{"formula": "Si-I", "case": "substitutional Ge (GeSi), site fraction 1/32", "xc": "DFT-LDA", "remark": "doubtful: it includes the strain energy of another functional's geometry", "substitution energy [eV]": 0.05}
{"formula": "RuNiGe2 (110)", "sg": "P4/mmm, #123", "case": "8.6 Å thin film", "xc": "DFT (PBE)", "calculated band gap [eV]": 0.00}
{"formula": "TaWMo2", "sg": "Fm-3m", "xc": "DFT (PBEsol)", "density of states within about 0.4 eV of the Fermi level [states/eV per atom]": 0.493}
{"formula": "cubic Na3SbSe4", "sg": "I-43m", "case": "(001) surface, 11.1 Å film", "xc": "DFT (PBE)", "calculated band gap [eV]": 1.28}
{"formula": "Cd4SSeTe2", "sg": "Pmm2, #25", "xc": "DFT (PBE)", "bulk modulus [GPa]": 41}
{"formula": "CSi3", "sg": "P-4m2, #115", "case": "neutral Si-site vacancy (VSi) (next to 2 C), 32-atom host supercell", "xc": "PBE+D3", "density of states within about 0.4 eV of the Fermi level [states/eV per atom]": 0.193}
{"formula": "ordered Al0.5In0.5N", "sg": "P4/mmm, #123", "xc": "LDA (VWN)", "remark": "doubtful: it includes the strain energy of another functional's geometry", "energy of mixing from AlN and InN in the Fm-3m structure [meV/atom]": 291.3}
{"formula": "EuLu3Hg2Cd2", "sg": "P-4m2, #115", "xc": "SCAN", "net magnetic moment [μB/atom]": 0.90}
{"formula": "ordered In0.5Ga0.5Se", "sg": "P6_3mc, #186", "xc": "DFT-LDA", "remark": "doubtful: it includes the strain energy of another functional's geometry", "formation energy [eV/atom]": -0.50}
{"formula": "CuPt-ordered InGaAs2", "sg": "R3m", "case": "(11-20) surface, 8.3 Å film", "xc": "DFT (PBEsol)", "electron affinity [eV]": 3.94}
{"formula": "Al7GaTe3Se3S2", "sg": "Pm, #6", "xc": "r2SCAN+D3(BJ)", "hole mass (harmonic mean over directions) [m_e]": 0.345, "energy of mixing from Ga8Te3Se3S2 and Al8Te3Se3S2 in the Pm structure [meV/atom]": -6.900}
{"formula": "ordered SiSe1.5S0.5", "sg": "C2, #5", "xc": "DFT (PBE)", "bulk modulus [GPa]": 21}
{"formula": "SnF4", "sg": "I4/mmm, #139", "case": "2D form, thickness of 3 layers", "xc": "HSE06@PBE", "calculated band gap [eV]": 5.79}
{"formula": "ordered In0.5Ga0.5N", "sg": "R-3m, #166", "xc": "MACE-MPA-0+D3(BJ) (machine-learned potential)", "formation energy [eV/atom]": 0.00}
{"formula": "RhCuAl4", "sg": "I422, #97", "xc": "r2SCAN meta-GGA", "remark": "doubtful", "density of states within about 0.2 eV of the Fermi level [states/eV per atom]": 0.350}
{"formula": "bcc Fe (111)", "sg": "Im-3m, #229", "case": "10.5 Å thin film", "expt.": "Fe (Im-3m): mean surface energy 2 J/m²", "xc": "DFT (PBE)", "remark": "doubtful: it includes the strain energy of another functional's geometry", "surface energy [J/m2]": 2.82}
{"formula": "IrPtGeSi (110)", "sg": "Pmc2_1, #26", "case": "9.3 Å thin film", "xc": "DFT (PBEsol)", "surface energy [J/m2]": 1.61}
{"formula": "HfO2", "sg": "P42/nmc", "case": "F substituting for O, 25% F", "xc": "DFT (PBE)", "lattice constant c [Å]": 5.429, "mean distance from the doped site to its 2 nearest neighbours [Å]": 2.217}
{"formula": "GeBi2Te4", "sg": "R3m", "xc": "DFT (PBEsol)", "hole mass (harmonic mean over directions) [m_e]": 0.296}
{"formula": "ScIn2AlO6", "sg": "R3, #146", "xc": "LAK", "remark": "doubtful", "hole mass (harmonic mean over directions) [m_e]": 2.779}
{"formula": "Mo3Se4S2", "case": "2D form", "xc": "HSE06 hybrid DFT", "remark": "doubtful: it includes the strain energy of another functional's geometry", "energy of mixing from MoSe2 and MoS2 as such sheets [meV/atom]": -1.416}
{"formula": "Zr3NbC4", "sg": "R-3m, #166", "case": "S replacing C (SC) (next to 6 Zr), site fraction 1/16", "xc": "PET-MAD-S 1.6 (machine-learned potential)", "substitution energy [eV]": -1.08}
{"formula": "TiMoN (100)", "sg": "Imma, #74", "case": "6.2 Å thin film", "xc": "optB88-vdW", "remark": "doubtful: it includes the strain energy of another functional's geometry", "surface energy [J/m2]": 2.22}
{"formula": "NbMoS4", "sg": "Cm", "xc": "r2SCAN meta-GGA", "density of states within about 0.2 eV of the Fermi level [states/eV per atom]": 0.451}